P-6m2 MoP(10-11) on R-3c Ti2O3(11-20) by r²SCAN+rVV10 => work of separation 2.16 J/m², shortest distance across 2.03 Å, contact potential 0.663 eV
Pt on amorphous ZrO2 by r²SCAN with HSE06 band edges (remark: a learned potential made the glass; doubtful) => hole barrier 2.82 eV
hexagonal YCu5(0001) grown on orthorhombic HfSi2(010) by r²SCAN+rVV10 => work of separation 3.61 J/m², shortest distance across 2.35 Å, contact potential -1.30 eV
chalcopyrite AgGaTe2(101)/hexagonal GaN(11-20) by r²SCAN+rVV10 with HSE06 band edges => valence offset (film less substrate) 1.61 eV, conduction offset (film less substrate) -0.532 eV
cubic Na2S(110) grown on β-Lu2Si2O7(010) by r²SCAN+rVV10 => work of separation 1.18 J/m², shortest distance across 2.25 Å, interface dipole 0.182 eV
hexagonal SrAgP(10-12) grown on orthorhombic LaYO3(100) by r²SCAN+rVV10 => work of separation 1.34 J/m², shortest distance across 2.35 Å, interface dipole 0.0149 eV
HfCuSi2 in P4/nmm, tetragonal by DFT-r2SCAN => bulk modulus 143 GPa
P42/nmc HfO2(100) on P-4m2 AlGaAs2(100) [zincblende (110)], fit 2 by r²SCAN+rVV10 => work of separation 1.25 J/m², shortest distance across 1.71 Å, interface dipole -1.71 eV
tetragonal BaMoO4(112)/cubic FeS2(100), lattice match 2 by r²SCAN+rVV10 with HSE06 band edges => valence offset (film less substrate) -2.36 eV, conduction offset (film less substrate) 0.926 eV
cubic DyH2(110) grown on Ruddlesden-Popper Ba2ZrS4(001) by r²SCAN+rVV10 => shortest distance across 2.64 Å, interface dipole -0.538 eV
orthorhombic CsS(011) grown on monoclinic As2Te3(201) by r²SCAN+rVV10 => work of separation 0.202 J/m², shortest distance across 3.55 Å, interface dipole -1.23 eV
cubic V3Sn(110) on top of cubic ZnSe(110) by r²SCAN+rVV10 with HSE06 band edges (remark: this method failed a lab check: a barrier's change between two metals on one substrate) => electron barrier 0.280 eV, hole barrier 2.06 eV
monoclinic Nb2Se(001) on top of trigonal BaMg2P2(10-11) by r²SCAN+rVV10 with HSE06 band edges (remark: this method failed a lab check: a barrier's change between two metals on one substrate) => electron barrier 0.791 eV, hole barrier 0.965 eV
orthorhombic ZrPtGe(001) grown on rhombohedral KErTe2(0001) by r²SCAN+rVV10 (remark: this method failed a lab check: work of separation) => work of separation 0.406 J/m²
BaNb/ZrO2 stack by r²SCAN with HSE06 band edges (remark: a learned potential made the glass; doubtful) => hole barrier 4.37 eV
cubic TiN(100) on top of hexagonal CdSe(10-10) by r²SCAN+rVV10 with HSE06 band edges (remark: this method failed a lab check: a barrier's change between two metals on one substrate) => electron barrier -0.188 eV, hole barrier 1.65 eV